DFT results

## VCrCl6 [R3], free-standing 2D crystal, thickness 1 layer
rev-vdW-DF2 results
maximum local spin moment: 2.868 μ_B

## PVO4 [I-4], (100) surface, 10.5 Å film
WC results
maximum local spin moment: 1.917 μ_B

## Ge3Si3N8 [R3], neutral Si vacancy, 28-atom cell
DFT-PBE results
remark: doubtful
maximum local spin moment: 0.493 μ_B

## Cu2SeO5 [C2/m]
DFT-PBE results
maximum local spin moment: 0.351 μ_B

## TiTaO4 [I4_1md]
HSEsol results
maximum local spin moment: 0.664 μ_B

## vacancy-ordered double perovskite cesium hexachloromolybdate(IV), (111) surface, 6.1 Å thick film
DFT-r2SCAN results
maximum local spin moment: 1.379 μ_B

## CsCNS [Pnma], Sb on the S site (SbS), with 12.5% antimony
DFT-r2SCAN results
remark: doubtful
maximum local spin moment: 0.104 μ_B

## wolframite-type nickel tungstate(001) surface, 7.4 Å thick film
DFT-r2SCAN results
maximum local spin moment: 1.659 μ_B

## rhombohedral vanadium sesquioxide(0001) surface, 9.6 Å thick film
DFT-PBE results
remark: doubtful
maximum local spin moment: 1.778 μ_B

## Li2CoTiO4(010) surface [C2/m], 5.9 Å thick film
DFT-r2SCAN results
maximum local spin moment: 2.519 μ_B

## manganese ferrite [Fd-3m]
DFT-PBEsol results
maximum local spin moment: 3.980 μ_B
experiment: ordered moment 4.6 μB (spinel, for Mn, 4.2 K, tetrahedral A site, neutron diffraction)

## Li16BC15 [Fmm2]
DFT-PBE results
maximum local spin moment: 0.589 μ_B